Simulation summary

Task: estimate the PBEsol on rescaled r2SCAN geometries result for cleavage through a sheet of interstitial H in the (0001) plane of Ru (P63/mmc) (7.9 H per nm² or 1 per 2 primitive cells of the plane, neutral cell, cut between atomic planes 2.13 Å apart).
Answer: change in relaxed ideal work of fracture per H atom (energy at the new surface minus that in the bulk, negative if embrittling) -0.94 eV and relative change in relaxed work of separation with respect to the pure crystal -19.5 %